Calculated properties

ordered SrMn2Si1.5Ge0.5 (space group Amm2, #38) was studied in BEEF-vdW, where its near-Fermi-level density of states (DOS, window half-width ≈ 0.2 eV) equals 0.541 states/eV per atom, its spin polarisation near the Fermi level equals -29.40 % and its largest local spin magnetic moment μ_spin equals 2.107 Bohr magnetons. Within rSCAN, vanadium disilicide (VSi2) (space group Fm-3m, #225) is found to have a near-Fermi-level density of states (DOS, window half-width ≈ 0.2 eV) of 0.699 states/eV per atom, a mean carrier speed at the Fermi energy of 5.484 10⁵ m/s, a spin polarisation near the Fermi level of 43.79 % and a largest local spin magnetic moment μ_spin of 1.992 Bohr magnetons. As measured, Ni2MnGa (Fm-3m) has an ordered moment of 3.05 μB (for Mn, 220 K, powder neutron diffraction). cubic Heusler Ni2MnGa was studied in GGA-PBEsol, where its near-Fermi-level density of states (DOS, window half-width ≈ 0.2 eV) equals 0.675 states/eV per atom, its mean carrier speed at the Fermi energy equals 4.183 10⁵ m/s, its spin polarisation near the Fermi level equals -31.51 % and its largest local spin magnetic moment μ_spin equals 3.205 Bohr magnetons. Sc4O3 (space group I4/mmm, #139) was studied in OFR2, where its near-Fermi-level density of states (DOS, window half-width ≈ 0.2 eV) equals 0.644 states/eV per atom. Within BEEF-vdW, ordered Sn0.625Si0.375 (space group P-4m2, #115) (applied [110]–[001] shear of +3.38%) is found to have a near-Fermi-level density of states (DOS, window half-width ≈ 0.2 eV) of 0.112 states/eV per atom. Within r²SCAN, CrRh4NiAl2 (space group P4/mmm) is found to have a near-Fermi-level density of states (DOS, window half-width ≈ 0.2 eV) of 0.864 states/eV per atom, a spin polarisation near the Fermi level of -5.99 % and a largest local spin magnetic moment μ_spin of 2.842 Bohr magnetons. MoFe2B4 (space group Immm, #71) was studied in GGA-PBEsol, where its near-Fermi-level density of states (DOS, window half-width ≈ 0.2 eV) equals 0.536 states/eV per atom, its spin polarisation near the Fermi level equals -63.12 % and its largest local spin magnetic moment μ_spin equals 0.697 Bohr magnetons. Zr6N (space group P-31m) (-1% uniaxial strain along [11-20]) was studied in r²SCAN, where its near-Fermi-level density of states (DOS, window half-width ≈ 0.2 eV) equals 0.781 states/eV per atom, its strain-induced change in total energy equals 1.100 meV per atom and its uniaxial tensile stress (negative in compression) equals -1.571 GPa.